Simulation summary

compound	space group	system	method	mean screening shift of the Rh 3d5/2 core level [eV]
NaRh2P2	I4/mmm	element: Rh	r²SCAN	0.30
KRh2P2	I4/mmm	element: Rh	r²SCAN	0.29